Calculated properties

Ti(NH)I*-to-Ti(HI)N* step over the N/Ti-terminated TiN(100) facet by r2SCAN+rVV10//rev-vdW-DF2 (remark: the same calculation in rev-vdW-DF2 missed its lab check) → activation barrier from the adsorbed reactant 3.38 eV
Si0.5Ge0.5(100)-(2×1), with one H on each dimer atom, then modified (added HCl: 2.4 per nm²), recoil ejection of SiCl3 from the surface, kick along the outward normal to the group SiCl3 as a whole, which has 1 Si-Ge bond to the surface and whose Si lies 1.08 Å below the highest atom, 1.22 nm² cell at 0 K by PBEsol on r2SCAN geometries (remark: not checked against measurements) → frozen-atom removal energy (to take neutral SiCl3 far away with every atom frozen) 2.80 eV
antipolar orthorhombic (Pbca) HfO2 with Zr on 50% of the cation sites, with the dopants filling adjacent cation planes in turn, normal to the polar phase's c axis, no external stress, supercell composition Hf16Zr16O64 by PBEsol → shortest edge of the pseudocubic cell 5.006 Å, middle edge of the pseudocubic cell 5.059 Å, longest edge of the pseudocubic cell 5.233 Å
native copper oxide modeled as Cu2O(100) with 5.6 bridging OH nm⁻², reaction Ru(tmm)(CO)3 → Ru(tmm)(CO)2* + CO (Ru(tmm)(CO)3 = tricarbonyl(trimethylenemethane)ruthenium) at a full inhibitor layer of acetic acid (bound by AcOH + OH* → C2H3O2* + H2O; 5.6 per nm²), less one molecule per cell,, cell footprint 1.43 nm² by rev-vdW-DF2//r2SCAN+rVV10 (remark: not checked against measurements) → transition-state energy (relative to the separated reactants) 2.03 eV, activation barrier (from the adsorbed state) 2.60 eV, shift of the transition-state energy by the inhibitor (inhibited less uninhibited surface, each at its best site) 1.11 eV, reaction energy (from the separated reactants to the adsorbed products) 1.90 eV, reaction energy (from the separated reactants to the separated products) 1.80 eV
bilayer of MoSSe (S-Mo-Se from the bottom) in AbA BcB stacking, stacking listed bottom to top, anions in uppercase by rev-vdW-DF2 (remark: not checked against measurements) → electrostatic potential step (vacuum above minus below) 1315.8 mV, interlayer shear mode of rigid layers 21.1 cm-1, interlayer breathing mode of rigid layers 33.2 cm-1
a 4-atom Ir cluster on bare TaC(100), lowest form found, unreacted with the surface by r2SCAN+rVV10 (remark: this method missed its lab check) → binding energy per atom against isolated adatoms (positive if bound) 0.78 eV, energy to detach one atom as an isolated adatom 0.94 eV, energy per atom relative to the bulk metal 1.12 eV, binding energy per atom against free atoms (positive if bound) 6.46 eV, energy to split into adsorbed clusters of 2 and 2 atoms 0.95 eV
the gas-phase dissociative electron attachment e⁻ + VH4 → VH3⁻ + H by r2SCAN-D4//ωB97X-D3(BJ) (remark: not checked against measurements) → thermochemical threshold energy at 0 K 0.38 eV
lutetium-doped Al0.75Sc0.25N, hexagonal BN-like polymorph with planarity enforced, 2.08% cation-site doping, unstressed, disorder represented by a single Al35Sc12LuN48 quasirandom cell by r2SCAN (remark: not checked against measurements) → energy relative to the wurtzite phase 123.6 meV per formula unit